Simulation summary

| crystal | symmetry | theory | remark | ΔE$_{mix}$ vs. R32 ScGaO$_3$ and R32 ScAlO$_3$ [meV atom⁻¹] |
|---|---|---|---|---|
| Sc2AlGaO6 | R3 | rSCAN | doubtful: it includes the strain energy of another functional's geometry | -2.199 |